Simulation summary

[r²SCAN+rVV10] F-43m GaN (110)/Fd-3m Ge (110) junction: work of separation W_sep = 1.81 J/m2, shortest interatomic distance across the interface = 1.94 Å, interfacial dipole = -0.491 eV
[r²SCAN+rVV10] I4/mcm CsN3 (110)/P4mm BaTiO3 (210) junction: work of separation W_sep = 0.963 J/m2, shortest interatomic distance across the interface = 2.76 Å, interfacial dipole = -2.30 eV